Calculated properties

Q: What does DFT-r2SCAN give for Lu(OH)Se (P2_1/m)?
A: The C44 is 30.6 GPa, the C55 is 36.5 GPa, the C66 is 28.5 GPa, the C15 is 3.6 GPa, the C25 is 7.7 GPa and the C35 is -3.2 GPa.

Task: estimate the DFT-r2SCAN result for V2Co2Pt (P4/mbm).
Answer: C11 406 GPa, C12 185 GPa, C13 142 GPa, C33 382 GPa, C44 111 GPa and C66 121 GPa

Task: estimate the DFT-r2SCAN result for Bi2B8O15 (bismuth octaborate) (P-1).
Answer: C45 3.1 GPa, C46 -4.2 GPa and C56 -2.6 GPa

Task: estimate the DFT-r2SCAN result for ordered BaMg2.5Zn2.5 (Pmmm).
Answer: C44 20.2 GPa, C55 31.9 GPa and C66 26.6 GPa

Q: What does DFT-r2SCAN give for Sr5Ge3 (I4/mcm)?
A: The C11 is 65.0 GPa, the C12 is 15.4 GPa, the C13 is 21.0 GPa, the C33 is 49.0 GPa, the C44 is 22.6 GPa and the C66 is 31.5 GPa.

Task: estimate the r2SCAN+rVV10 result for Sr2CaMgSe4 (P2/m).
Answer: C44 36.1 GPa, C55 38.1 GPa, C66 33.4 GPa, C15 -6.2 GPa, C25 5.7 GPa and C35 2.1 GPa

Task: estimate the DFT-r2SCAN result for Cu2InBSe4 (I-4).
Answer: C11 103 GPa, C12 56.7 GPa, C13 62.4 GPa, C33 106 GPa, C44 42.6 GPa and C66 40.8 GPa

Q: What does DFT-r2SCAN give for YPd6Sb4 (P-6m2)?
A: The C11 is 156 GPa, the C12 is 113 GPa, the C13 is 98.1 GPa, the C33 is 170 GPa and the C44 is 24.7 GPa.

Q: What does DFT-r2SCAN give for Y2Au3InAl4 (P-4m2)?
A: The C11 is 163 GPa, the C12 is 56.9 GPa, the C13 is 86.6 GPa, the C33 is 146 GPa, the C44 is 45.2 GPa and the C66 is 43.5 GPa.

Q: What does r2SCAN+rVV10 give for CuPS4 (C2/c)?
A: The C46 is -3.1 GPa.

Q: What does r2SCAN+rVV10 give for Sr5YS6 (C2/m)?
A: The C46 is 16.3 GPa.

Q: What does DFT-r2SCAN give for ScPt2Ga (Cmcm)?
A: The C11 is 177 GPa, the C12 is 135 GPa, the C13 is 139 GPa, the C22 is 197 GPa, the C23 is 122 GPa and the C33 is 311 GPa.

Task: estimate the DFT-r2SCAN result for MnFeIr2 (P4/mmm).
Answer: C11 360 GPa, C12 138 GPa, C13 191 GPa, C33 337 GPa, C44 177 GPa and C66 169 GPa

Task: estimate the r2SCAN+U result for orthorhombic calcium manganate.
Answer: C11 317 GPa, C12 111 GPa, C13 135 GPa, C22 358 GPa, C23 125 GPa and C33 331 GPa

Task: estimate the r2SCAN+U result for NiMn5(PO4)6 (R3).
Answer: C15 0.8 GPa

Q: What does DFT-r2SCAN give for LaGa2Ge2 (P-3m1)?
A: The C11 is 99.4 GPa, the C12 is 55.0 GPa, the C13 is 45.7 GPa, the C33 is 118 GPa, the C44 is 48.3 GPa and the C14 is 14.0 GPa.